Formula & Symmetry & Case & experiment & Method & Remark & Result \\
\hline
beta-TeO$_{3}$ & - & under uniaxial strain of -1.6% in the [0001] direction & - & PBEsol on HSE06 bands with spin–orbit coupling & - & one-third of the trace of the electron mobility tensor at 300 K 95.29 cm2/V·s; μ$_{n}$ (∥ stress, 300 K) 112.2 cm2/V·s; μ$_{n}$ (⊥ stress, avg., 300 K) 86.81 cm2/V·s \\
AlB$_{2}$N$_{3}$ & No. 119 & under 3 GPa & - & PBEsol on HSE06 bands with spin–orbit coupling & - & one-third of the trace of the electron mobility tensor at 300 K 580.1 cm2/V·s; μ$_{e}$,ab (300 K) 531.7 cm2/V·s; c-axis electron mobility at 300 K 676.8 cm2/V·s; directionally averaged hole mobility at 300 K 86.81 cm2/V·s; in-plane (ab) hole mobility at 300 K 92.95 cm2/V·s; hole mobility parallel to c at T = 300 K 74.54 cm2/V·s \\
NiAs-type MgSe & P63/mmc & +3% biaxial strain in the (0001) plane & - & PBEsol on HSE06 bands with spin–orbit coupling & - & one-third of the trace of the electron mobility tensor at 300 K 375.3 cm2/V·s; 300 K electron mobility averaged within the strain plane 400.2 cm2/V·s; μ$_{n}$ (300 K, normal to strain plane) 325.6 cm2/V·s; directionally averaged hole mobility at 300 K 37.74 cm2/V·s; ⟨μ$_{h}$⟩ in the strained plane (300 K) 16.73 cm2/V·s; μ$_{h}$ (300 K, perpendicular to the strained plane) 79.78 cm2/V·s \\
RbSnP & P3m1 & - & - & PBEsol on HSE06 bands with spin–orbit coupling & - & one-third of the trace of the electron mobility tensor at 300 K 747.9 cm2/V·s; μ$_{e}$,ab (300 K) 833.7 cm2/V·s; c-axis electron mobility at 300 K 576.3 cm2/V·s; directionally averaged hole mobility at 300 K 65.89 cm2/V·s; in-plane (ab) hole mobility at 300 K 24.07 cm2/V·s; hole mobility parallel to c at T = 300 K 149.6 cm2/V·s \\
GaAlNSb & Cc & - & - & PBEsol on HSE06 bands with spin–orbit coupling & - & one-third of the trace of the electron mobility tensor at 300 K 4148 cm2/V·s \\
TiSiC$_{2}$ & No. 160 & under 1.5 GPa & - & PBEsol on HSE06 bands with spin–orbit coupling & doubtful & one-third of the trace of the electron mobility tensor at 300 K 79.37 cm2/V·s; μ$_{e}$,ab (300 K) 84.29 cm2/V·s; c-axis electron mobility at 300 K 69.52 cm2/V·s \\
AlTe & R3m & - & - & PBEsol on HSE06 bands with spin–orbit coupling & - & one-third of the trace of the electron mobility tensor at 300 K 157.8 cm2/V·s; μ$_{e}$,ab (300 K) 168.1 cm2/V·s; c-axis electron mobility at 300 K 137.3 cm2/V·s; directionally averaged hole mobility at 300 K 182.0 cm2/V·s; in-plane (ab) hole mobility at 300 K 84.15 cm2/V·s; hole mobility parallel to c at T = 300 K 377.7 cm2/V·s \\
wurtzite GaN & No. 186 & shear strain of +3% between the [0001] and [1$\bar{1}$00] directions & unstrained GaN (wurtzite, P63mc): electron mobility = 1250 cm²/(V s) (298 K), hole mobility = 30 cm²/(V s) (300 K) & PBEsol on HSE06 bands with spin–orbit coupling & - & one-third of the trace of the electron mobility tensor at 300 K 1726 cm2/V·s; directionally averaged hole mobility at 300 K 116.8 cm2/V·s \\
GeSi$_{7}$ & No. 215 & under uniaxial strain of -1.2% in the [111] direction & - & PBEsol on HSE06 bands with spin–orbit coupling & doubtful & one-third of the trace of the electron mobility tensor at 300 K 1945 cm2/V·s; μ$_{n}$ (∥ stress, 300 K) 1115 cm2/V·s; μ$_{n}$ (⊥ stress, avg., 300 K) 2361 cm2/V·s; directionally averaged hole mobility at 300 K 1719 cm2/V·s; μ$_{h}$ along the stress axis at 300 K 3856 cm2/V·s; mean hole mobility transverse to the applied stress at 300 K 650.4 cm2/V·s \\
TiSi$_{2}$C$_{3}$ & No. 156 & under 5 GPa & - & PBEsol on HSE06 bands with spin–orbit coupling & doubtful & one-third of the trace of the electron mobility tensor at 300 K 119.9 cm2/V·s; μ$_{e}$,ab (300 K) 178.9 cm2/V·s; c-axis electron mobility at 300 K 1.912 cm2/V·s; in-plane (ab) hole mobility at 300 K 125.2 cm2/V·s \\
zinc-blende AlN & - & shear strain of +2.25% between the [110] and [001] directions & unstrained AlN (P63mc): electron mobility = 426 cm²/(V s); unstrained AlN (wurtzite, P63mc): hole mobility = 14 cm²/(V s) (300 K, intrinsic) & PBEsol on HSE06 bands with spin–orbit coupling & - & one-third of the trace of the electron mobility tensor at 300 K 621.6 cm2/V·s; directionally averaged hole mobility at 300 K 46.32 cm2/V·s \\
Ga$_{2}$AlP$_{3}$ & No. 119 & (001) biaxial strain, ε = +2% & - & PBEsol on HSE06 bands with spin–orbit coupling & - & one-third of the trace of the electron mobility tensor at 300 K 348.1 cm2/V·s; 300 K electron mobility averaged within the strain plane 478.1 cm2/V·s; μ$_{n}$ (300 K, normal to strain plane) 88.10 cm2/V·s; directionally averaged hole mobility at 300 K 375.2 cm2/V·s; ⟨μ$_{h}$⟩ in the strained plane (300 K) 314.0 cm2/V·s; μ$_{h}$ (300 K, perpendicular to the strained plane) 497.6 cm2/V·s \\